Computed values

| Crystal | System | Theory | Remark | Result |
|---|---|---|---|---|
| O interstitial at the asymmetric Σ33 (-2 -13 5)/(-3 -3 2) grain boundary in bcc Mo (misorientation angle 33.6°) | 90 sites prescreened with a machine-learned potential, this one at rank 3 from the most stable, 0.72 solute atoms per square nanometre | LAK + Landauer transport | the same calculation in r2SCAN missed its lab check on pure metals' clean boundaries | ΔγGB (specific resistance change from the clean GB) 0.056 fΩ m²; RA product 0.942 fΩ m²; mean electron reflection probability for incidence from the (-2 -13 5) grain 52.7 %; mean electron reflection probability for incidence from the (-3 -3 2) grain 52.3 %; G/A (Landauer) 0.5571 ×10¹⁵ S/m² |
| Ti at the symmetric tilt GB in hcp Ru with boundary plane (10-11) and tilt axis [1-210] | on Ru sites, solute coverage 2.53 atoms/nm² | LAK + Landauer transport | the same calculation in r2SCAN missed its lab check on pure metals' clean boundaries; may not be converged | ΔγGB (specific resistance change from the clean GB) 0.155 fΩ m²; RA product 0.443 fΩ m²; average probability of electron reflection 41.9 %; G/A (Landauer) 0.9469 ×10¹⁵ S/m² |
| C at the Σ7 (321)[-111] symmetric tilt grain boundary in fcc Cu | interstitial, 1.05 solute atoms per nm² | PBEsol + Landauer transport | the same calculation in r2SCAN missed its lab check on pure metals' clean boundaries; may not be converged | ΔγGB (specific resistance change from the clean GB) 0.113 fΩ m²; RA product 0.268 fΩ m²; average probability of electron reflection 23.5 %; G/A (Landauer) 0.8764 ×10¹⁵ S/m² |
| P segregated at the fcc Rh Σ5 (210)[001] symmetric tilt GB | interstitial, 1.24 solute atoms/nm² | PBEsol + Landauer transport | the same calculation in r2SCAN missed its lab check on pure metals' clean boundaries; may not be converged | ΔγGB (specific resistance change from the clean GB) 0.012 fΩ m²; RA product 0.330 fΩ m²; average probability of electron reflection 43.5 %; G/A (Landauer) 1.320 ×10¹⁵ S/m² |
| Ag segregated to the Σ11 (113)[1-10] symmetric tilt GB in face-centred cubic Ir | on Ir sites, solute coverage 1.17 atoms/nm² | PBEsol+SOC + Landauer transport | the same calculation in r2SCAN missed its lab check on pure metals' clean boundaries; may not be converged | ΔγGB (specific resistance change from the clean GB) 0.060 fΩ m²; RA product 0.389 fΩ m²; average probability of electron reflection 43.0 %; G/A (Landauer) 1.106 ×10¹⁵ S/m² |
| Si substituting for Ru at the Σ5 (310)[001] symmetric tilt grain boundary in CsCl-type RuAl | 3.55 solute atoms per nm² | r²SCAN + Landauer transport | this method missed its lab check on pure metals' clean boundaries; may not be converged | ΔγGB (specific resistance change from the clean GB) -0.080 fΩ m²; RA product 2.31 fΩ m²; average probability of electron reflection 75.1 %; G/A (Landauer) 0.3248 ×10¹⁵ S/m² |
| S substituting for Al at the Σ3 (112)[1-10] symmetric tilt grain boundary in CsCl-type NiAl | 1.24 solute atoms per nm² | r²SCAN + Landauer transport | this method missed its lab check on pure metals' clean boundaries; may not be converged | ΔγGB (specific resistance change from the clean GB) 0.173 fΩ m²; RA product 0.463 fΩ m²; average probability of electron reflection 32.7 %; G/A (Landauer) 0.7048 ×10¹⁵ S/m² |